Calculated properties

At the HISS level, Ir at an interstitial site (Ir_i) in monoclinic HfO2 (spin state with total moment 1 μB for defect charge +4 and 0 μB for defect charge +3) (remark: an unsure charge correction) shows a generalized coordinate change ΔQ, charge states +4/+3 of 1.85 amu^½ Å and a maximum atomic displacement between charge states +4 and +3 of 0.07 angstrom.
At the HISS level, O-site As (As_O) in beta-Ga2O3 (No. 12) (O site with 4 Ga ligands, mean bond length 2.01 Å, net spin moment 0 μB when the charge is +5 and 1 μB when it is +4) (remark: it has rearranged away from the named sites; the same atoms are lower as another defect; one charge is never the lowest (negative U); an unsure charge correction) shows a generalized coordinate change ΔQ, charge states +5/+4 of 4.06 amu^½ Å and a maximum atomic displacement between charge states +5 and +4 of 0.32 angstrom.
According to r²SCAN, Ti at an interstitial site (Ti_i) in beta-Si3N4 (spin state with total moment 2 μB for defect charge +2 and 3 μB for defect charge +1) has a generalized coordinate change ΔQ, charge states +2/+1 of 0.63 amu^½ Å and a maximum atomic displacement between charge states +2 and +1 of 0.04 angstrom.
At the r²SCAN level, interstitial Ir in 4H-SiC (P63mc) (net spin 1 μB at charge +2 and 0 μB at charge +1, in a metastable form at charge +2) (remark: one charge is never the lowest (negative U)) shows a generalized coordinate change ΔQ, charge states +2/+1 of 1.59 amu^½ Å and a maximum atomic displacement between charge states +2 and +1 of 0.10 angstrom.
According to r²SCAN, Si-site Hg (Hg_Si) in low quartz (SiO2) (spin state with total moment 1 μB for defect charge +1 and 0 μB for defect charge 0) (remark: it has rearranged away from the named sites; the same atoms are lower as another defect) has a generalized coordinate change ΔQ, charge states +1/0 of 1.85 amu^½ Å and a maximum atomic displacement between charge states +1 and 0 of 0.15 angstrom.
At the HISS level, P-site Ga (Ga_P) in InP (spin state with total moment 2 μB for defect charge 0 and 1 μB for defect charge -1) (remark: the spin is unsure) shows a generalized coordinate change ΔQ, charge states 0/-1 of 3.05 amu^½ Å and a maximum atomic displacement between charge states 0 and -1 of 0.13 angstrom.
According to HSE06, In_Hf near the a-HfO2/a-InGaZn4O7 interface (5-coordinated site (all O) in amorphous HfO2, 0.7 Å away from interface 1) (remark: one site in one model; a metastable level; this method missed its lab check; includes rebonding) has an offset ΔQ of the potential energy minima in the configuration coordinate diagram, 0/-1 of 9.3 amu^½ Å.
According to HISS, O-site S (S_O) in α-Al2O3 (spin state with total moment 1 μB for defect charge +5 and 0 μB for defect charge +4) (remark: it has rearranged away from the named sites; an unsure charge correction) has a generalized coordinate change ΔQ, charge states +5/+4 of 2.25 amu^½ Å and a maximum atomic displacement between charge states +5 and +4 of 0.27 angstrom.
At the HSE06 level, nitrogen vacancy near the Si3N4/Si(001) interface (3-coordinated site (all Si) in amorphous Si3N4, 2.4 Å away from interface 1) (remark: one site in one model; includes a wider rearrangement of the stack; not converged with the cell's size; this method missed its lab check; includes rebonding) shows an offset ΔQ of the potential energy minima in the configuration coordinate diagram, +1/-1 of 23.7 amu^½ Å.
According to HISS, the Al-Au pair (Al_Si–Au_Si) in Si (spin state with total moment 2 μB for defect charge 0 and 1 μB for defect charge -1) (remark: the spin is unsure) has a generalized coordinate change ΔQ, charge states 0/-1 of 2.34 amu^½ Å and a maximum atomic displacement between charge states 0 and -1 of 0.12 angstrom.
At the DD-r2SCAN level, Zr-site Re (Re_Zr) in baddeleyite (ZrO2) (spin state with total moment 1 μB for defect charge +2 and 2 μB for defect charge +1) shows a generalized coordinate change ΔQ, charge states +2/+1 of 1.90 amu^½ Å and a maximum atomic displacement between charge states +2 and +1 of 0.10 angstrom.
At the HISS level, Ga-site Pt (Pt_Ga) in GaN (spin state with total moment 3 μB for defect charge 0 and 2 μB for defect charge -1) shows a generalized coordinate change ΔQ, charge states 0/-1 of 3.27 amu^½ Å and a maximum atomic displacement between charge states 0 and -1 of 0.22 angstrom.
At the HISS level, C at an interstitial site (C_i) in AlN (spin state with total moment 0 μB for defect charge +4 and 1 μB for defect charge +3) (remark: one charge is never the lowest (negative U); the same atoms are lower as another defect; an unsure charge correction) shows a generalized coordinate change ΔQ, charge states +4/+3 of 1.53 amu^½ Å and a maximum atomic displacement between charge states +4 and +3 of 0.21 angstrom.
According to HSE06, interstitial-type H defect near the boundary of non-crystalline HfO2 on non-crystalline InGaZnO4 (distance to interface 2 = 5.4 Å, in a-InGaZnO4, CN(O) = 1 at q = +1, CN(O) = 1 at q = -1) (remark: one site in one model; one charge is only metastable; the glass itself may hold the carrier; the H stays a proton, with its electrons on the stack's own atoms; its depth differs with its charge; this method missed its lab check; includes rebonding) has an offset ΔQ of the potential energy minima in the configuration coordinate diagram, +1/-1 of 15.8 amu^½ Å.
According to HISS, the C–vacancy pair (C_Ge–V_Ge) in Ge (spin state with total moment 1 μB for defect charge -1 and 2 μB for defect charge -2) (remark: the spin is unsure) has a generalized coordinate change ΔQ, charge states -1/-2 of 3.05 amu^½ Å and a maximum atomic displacement between charge states -1 and -2 of 0.14 angstrom.
According to HSE06, an N vacancy near the pseudomorphic Al0.25Ga0.75N/GaN(0001) interface (Al0.25Ga0.75N side of interface 1, which is the Ga-polar (0001) face of GaN, 6.1 Å in, 1 Al + 3 Ga nearest neighbours) (remark: one site in one model; this method missed its lab check) has an offset ΔQ of the potential energy minima in the configuration coordinate diagram, +3/+1 of 7.5 amu^½ Å.
At the HSE06 level, a Ga vacancy near the interface of Al2O3 on GaN(0001) (d = 6.1 Å from interface 1 into GaN, (0001) Ga-face of GaN abutting Al2O3, NN: 4 N) (remark: one site in one model; the defect moves or rebonds away from this site; this method missed its lab check; includes rebonding) shows an offset ΔQ of the potential energy minima in the configuration coordinate diagram, +3/0 of 12.0 amu^½ Å.
According to r²SCAN, Si-site Y (Y_Si) in zinc-blende SiGe (alloy with ordered site occupancy, spin-only moment 1 μ_B at charge state 0, 0 μ_B at charge state -1) has a generalized coordinate change ΔQ, charge states 0/-1 of 5.35 amu^½ Å and a maximum atomic displacement between charge states 0 and -1 of 0.38 angstrom.
According to HSE06, a (Ga2Al)≡N• dangling bond near the Si3N4/polar Al0.25Ga0.75N interfaces (1.0 Å deep in Al0.25Ga0.75N, interface 2, N-face (000-1) Al0.25Ga0.75N/Si3N4) (remark: one site in one model; a metastable level; the defect moves or rebonds away from this site; a nearby site is lower; a lower state of another sort isn't counted; this method failed its lab check on Si and SiC; includes rebonding) has an offset ΔQ of the potential energy minima in the configuration coordinate diagram, +1/0 of 6.6 amu^½ Å.
According to HISS, Ga-site Mn (Mn_Ga) in ZnGaInO4 (No. 10) (ordered cations, spin moment of 2 μB in the +2 charge state and 3 μB in the +1 charge state) has a generalized coordinate change ΔQ, charge states +2/+1 of 2.46 amu^½ Å and a maximum atomic displacement between charge states +2 and +1 of 0.17 angstrom.